Simulation summary

O vacancy in amorphous In–Zn–O with a cation ratio In:Zn of 1:2, 156-atom sample no. 7 by HSE06 (relaxed in HSE06) + transition-state theory with r2SCAN prefactors (remark: a learned potential made the glass; not checked against measurements) -> defect diffusivity at 100 °C in charge state +2, as log10(D in cm²/s) -16.8, defect diffusivity at 200 °C in charge state +2, as log10(D in cm²/s) -13.7, defect diffusivity at 300 °C in charge state +2, as log10(D in cm²/s) -11.6, defect diffusivity at 400 °C in charge state +2, as log10(D in cm²/s) -10.1
gaseous TiCl3Br⁻, doublet, anion of: bromotrichlorotitanium by ωB97X-D3(BJ) -> Hirshfeld partial charge on titanium 0.24 e, Hirshfeld partial charge on each chlorine atom -0.31 e, Hirshfeld partial charge on bromine -0.32 e, Hirshfeld spin population on the Ti atom 0.90, integrated spin density on each Cl atom (Hirshfeld partitioning) 0.03, Hirshfeld spin population on the Br atom 0.03
Si in Fd-3m, no. 227, in shear on (111) along [1-10], other stresses relaxed by r2SCAN meta-GGA -> Cauchy shear stress τ under 1.4% shear deformation 0.85 GPa, Cauchy shear stress τ under 3.5% shear deformation 2.11 GPa, Cauchy shear stress τ under 7% shear deformation 4.16 GPa, Cauchy shear stress τ under 10.5% shear deformation 6.01 GPa, Cauchy shear stress τ under 14% shear deformation 7.51 GPa, Cauchy shear stress τ under 17.5% shear deformation 8.64 GPa
the reaction Mo((CH3)3CN)2(N(CH3)2)2(g) → Mo(s) + 2 CH3C(CH2)CH3(g) + 2 CH3NCH2(g) + 2 H2(g) + N2(g) by r2SCAN+rVV10//rev-vdW-DF2 (remark: this method missed its lab check, putting depositions too far uphill) -> ΔE$_{elec}$ of reaction 4.37 eV, thermodynamic driving force as ΔG of reaction at 200 °C, each gas at 1 bar -0.63 eV, thermodynamic driving force as ΔG of reaction at 300 °C, each gas at 1 bar -1.51 eV, thermodynamic driving force as ΔG of reaction at 400 °C, each gas at 1 bar -2.40 eV
dissociative ionization of gaseous TaO by electron impact to give Ta + O⁺ + 2 e⁻ by PBE0-D3(BJ)//ωB97X-D3(BJ) (remark: not checked against measurements; includes a large, rough spin-orbit shift; an atom's spin-orbit lowering may be too small) -> thermochemical onset at 0 K 21.59 eV
dissociative electron capture by gaseous SiH$_2$(CO) to form the SiH$_2$⁻ anion and neutral CO by B2GP-PLYP-D3(BJ)//ωB97X-D3(BJ) (remark: not checked against measurements) -> thermochemical onset at 0 K 0.02 eV
gaseous Ni(CO)3(PF3), name: tricarbonyl(trifluorophosphine)nickel by ωB97M-V without VV10//ωB97X-D3(BJ) -> μ 0.81 D
interstitial oxygen in amorphous indium gallium zinc oxide (In:Ga:Zn = 1:1:2), at a site where it rests at charge 0 as a peroxide ion, with O bonded to Ga at 1.93 Å, In at 2.19 Å, and O bonded to In at 2.07 Å, Zn at 2.20 Å by HSE06 hybrid DFT (remark: a learned potential made the glass; not checked against measurements, and a related check on crystals missed; the RPA puts such levels lower in energy; one site in one model) -> E$_{CBM}$ - E(0/2−) 0.93 eV